First-principles data

When K3AsSe3 (No. 198) is calculated with r2SCAN+rVV10, the net magnetization is 0.00 μB per atom.
We ran r2SCAN meta-GGA on GaBe2CuS4 (No. 121) and found that its net magnetization is 0.00 μB per atom.
We ran r2SCAN meta-GGA on V12La11O36 (No. 1) and found that its net magnetization is 0.00 μB per atom.
When Hf4GaN2 (Cmcm) is calculated with r2SCAN meta-GGA, the net magnetization is 0.00 μB per atom.
We ran r2SCAN meta-GGA on Al5Fe (No. 140) and found that its net magnetization is 0.00 μB per atom.
When NiZrH (No. 63) is calculated with r2SCAN meta-GGA, the net magnetization is 0.00 μB per atom.
When CoFe2Mn (No. 139) is calculated with r2SCAN meta-GGA, the net magnetization is 0.69 μB per atom.
When Zn3P2S8 (No. 118) is calculated with HSE06 hybrid DFT, the net magnetization is 0.00 μB per atom.
When spinel Cr2ZnO4 is calculated with HSE06 hybrid DFT, the net magnetization is 0.00 μB per atom.
We ran r2SCAN+rVV10 on Nb3S2 (No. 139) and found that its net magnetization is 0.00 μB per atom.
When ClF3 (No. 62) is calculated with r2SCAN+rVV10, the net magnetization is 0.00 μB per atom.
When chalcopyrite GaAgSe2 (No. 122) is calculated with r2SCAN meta-GGA, the net magnetization is 0.00 μB per atom.
We ran r2SCAN meta-GGA on wurtz-stannite CdLi2GeO4 and found that its net magnetization is 0.00 μB per atom.
We ran r2SCAN meta-GGA on beta-SbO2 (No. 15) and found that its net magnetization is 0.00 μB per atom.
When Al3MnY2 (No. 166) is calculated with r2SCAN meta-GGA, the net magnetization is 0.59 μB per atom.
We ran r2SCAN meta-GGA on KSbO2 (No. 15) and found that its net magnetization is 0.00 μB per atom.
We ran r2SCAN+rVV10 on InPt2Y (No. 225) and found that its net magnetization is 0.00 μB per atom.
We ran r2SCAN meta-GGA on CuS2 (Pa-3) and found that its net magnetization is 0.00 μB per atom.
When LiScSn2 (P4/mmm) is calculated with r2SCAN meta-GGA, the net magnetization is 0.00 μB per atom.
We ran r2SCAN meta-GGA on Be2GeSiN4 (No. 7) and found that its net magnetization is 0.00 μB per atom.
When Sn3ZnNa2 (No. 26) is calculated with r2SCAN meta-GGA, the net magnetization is 0.00 μB per atom.
We ran r2SCAN meta-GGA on cubic ZnS and found that its net magnetization is 0.00 μB per atom.
We ran r2SCAN meta-GGA on Al2Se3O12 (No. 148) and found that its net magnetization is 0.00 μB per atom.
We ran r2SCAN meta-GGA on Ga2MgGeN4 (No. 31) and found that its net magnetization is 0.00 μB per atom.